Formula	Method	Magnitude of the RPA total-energy difference relative to the rocksalt (B1) phase [meV/atom]
wurtzite LiCl	derived from the RPA on a second structure type (on r2SCAN's orbitals)	5